Calculated properties

Task: estimate the DFT (LDA) result for Co6CuAg (#25).
Answer: density of states within about 0.4 eV of the Fermi level 1.190 states/eV per atom, spin polarisation near the Fermi level -70.00 % and largest spin moment on one atom 1.688 μB

Q: What does hybrid DFT (HSE06) give for Vac_Te⁰ in Sc6CuTe2 (#189) (27 atoms/cell)?
A: The density of states within about 0.4 eV of the Fermi level is 0.804 states/eV per atom.